DFT results

LiC2HO2(010) surface in P-1, 9.4 Å film
functional: r²SCAN+rVV10
remark: doubtful: it includes the strain energy of another functional's geometry
specific surface energy: 0.42 J/m²

Ti-Ni-Ga compound TiNiGa in P-62m, (10-10) slab, 5.8 Å film
functional: DFT-PBEsol
specific surface energy: 2.44 J/m²

Ta-Mo-Fe compound Ta2MoFe in Fm-3m, (110) slab, 8.8 Å film
functional: EAM (force field)
specific surface energy: 2.20 J/m²

Cu2CdSiSe3Te(010) surface in Cm, 8.2 Å film
functional: DFT-HSE06
specific surface energy: 0.38 J/m²

barium yttrium sulfide BaY2S3 in P-3m1, (10-10) slab, 10.3 Å film
functional: DFT-PBEsol
specific surface energy: 1.33 J/m²

Nb-V-Mn compound NbVMn2 in P4/mmm, (110) slab, 4.1 Å film
functional: SevenNet-0 (machine-learned potential)
specific surface energy: 2.53 J/m²

calcium iron cobalt carbide CaFeCoC2 in I-4m2, (100) slab, 10.2 Å film
functional: DFT-PBEsol
specific surface energy: 2.30 J/m²

sodium iron hydride NaFeH3 in P63/mmc, (11-20) slab, 10.0 Å film
functional: DFT-PBEsol
specific surface energy: 0.41 J/m²

PtGaSi in P4/nmm, (101) surface, 10.1 Å film
functional: DFT-r2SCAN
specific surface energy: 1.01 J/m²

Ru5Rh in P-6m2, (11-20) surface, 6.7 Å film
functional: DFT-PBEsol
specific surface energy: 3.69 J/m²

Co-Pt-Ni compound CoPt4Ni4 in I4/mmm, (100) slab, 7.9 Å film
functional: EAM (force field)
specific surface energy: 2.77 J/m²

TaPt2Se3Te3(010) surface in Cm, 7.7 Å film
functional: DFT-r2SCAN
specific surface energy: 0.48 J/m²

iridium gallium germanide IrGaGe2 in Cmcm, (001) slab, 11.7 Å film
functional: DFT-HSE06
remark: doubtful: it includes the strain energy of another functional's geometry
specific surface energy: 0.91 J/m²

Li6S2Se(101) surface in I4/mmm, 11.9 Å film
functional: DFT-PBEsol
specific surface energy: 0.49 J/m²

Ca2CuAl3 in P63/mmc, (10-10) surface, 9.7 Å film
functional: SevenNet-l3i5 (machine-learned potential)
specific surface energy: 0.59 J/m²

copper indium sulfide CuInS2 in Pna21, (010) slab, 11.6 Å film
functional: DFT (LDA)
remark: doubtful: it includes the strain energy of another functional's geometry
specific surface energy: 0.63 J/m²